Calculated properties

Calculations on AuNiMn4N2 [P-6m2] with DFT-r2SCAN yield a n(Mn 3d) per atom summed over filled states of 5.4, a barycentre of the filled part of the Mn 3d band referenced to the Fermi energy of -3.30 eV, a n(Ni 3d) per atom summed over filled states of 8.9, a barycentre of the filled part of the Ni 3d band referenced to the Fermi energy of -1.77 eV, a n(Au 5d) per atom summed over filled states of 9.7 and a barycentre of the filled part of the Au 5d band referenced to the Fermi energy of -5.02 eV. Calculations on As2Te [P-3m1] with DFT-HSE06 yield a calculated band gap in the presence of spin-orbit coupling of 0.00 eV. With r2SCAN+U, we obtain for V2Mn3O8 [Cmce] a Weiss temperature θW of -98 K. With DFT-r2SCAN, we obtain for PtNi5Fe4 [C2/m] an absolute local spin moment on Ni including SOC of 0.82 μB, an absolute local spin moment on Pt including SOC of 0.37 μB and a total spin magnetic moment with spin-orbit coupling of 15.89 μB per formula unit. Calculations on CoHfSc [C2/m] with DFT-r2SCAN yield a bulk modulus B of 95 GPa. With DFT-r2SCAN, we obtain for NiMg2As2 [P63/mmc] a magnitude of e²qQ/h at the Ni site of 20.3 MHz and a highest nuclear quadrupole resonance frequency of nickel of 10.1 MHz. Calculations on ReLaRb2N4 [I-4] with r2SCAN shifted to the HSE06 gap yield an ordinary index no at 589 nm (E ⊥ c) of 2.42 and a n (E ∥ c, λ = 589 nm) of 2.35. Calculations on Ga2Sr5 [Ibam] with DFT-r2SCAN yield an absorption cross section per unit volume of a small sphere in water from 400 to 700 nm of 26 μm²/μm³ and an absorption cross section per unit volume of a small sphere in water from 700 to 1350 nm of 5.1 μm²/μm³.